Task: estimate the HSE06 result for an As dangling bond (back-bonded to two Ga) near the Al2O3/As-terminated GaAs(001) interface (distance from interface 1 0.7 Å, within GaAs, upper (001) face ending in As and adjoining Al2O3) (remark: one site in one model; a metastable level; this method failed its lab check on Si and SiC).
Answer: ε(+1/0) − E_VBM, GaAs 1.06 eV and ε(0/-1) − E_VBM, GaAs 0.67 eV

Task: estimate the r2SCAN result for Ga on As's site near the interface of pseudomorphic Al0.25Ga0.75As on GaAs(001) (4.9 Å into the Al0.25Ga0.75As from interface 1, at a site bonded to 1 Al + 3 Ga) (remark: one site in one model; one charge is only metastable; the same calculation in HSE06 missed its lab check).
Answer: ε(+1/0) − E_VBM, GaAs -0.11 eV